First-principles data

We ran r2SCAN on LaScAl2O6 (space group P4/mmm, No. 123) (superlattice with 2/2 periodicity) and found that its density is 5.468 g/cm³, its mean distance to the nearest neighbour is 1.988 Å, its lattice constant a is 3.701 Å, its lattice constant c is 14.80 Å, its mean distance from La to its 12 nearest neighbours is 2.654 Å and its mean distance from Sc to its 12 nearest neighbours is 2.580 Å.
We ran r2SCAN on Mg2Zn2Cd2S4TeSe (space group Cm, No. 8) (superlattice with 1/1 periodicity) and found that its formation energy is -1.02 eV per atom.
We ran WC on TiCoPtAl (space group Pmma) (remark: doubtful: the average over energy may be far from the value at the Fermi level itself, and can even change the other way) and found that its density of states within about 0.4 eV of the Fermi level is 0.762 states/eV per atom.
We ran PET-OMAD-S (machine-learned potential) on ScCu2Al3 (space group P6/mmm, No. 191) and found that its elastic constant C44 is 70.25 GPa, its Poisson's ratio (Hill average) is 0.223, its longitudinal speed of sound in a polycrystal is 6.576 km/s, its transverse speed of sound in a polycrystal is 3.927 km/s and its elastic Debye temperature is 519.3 K.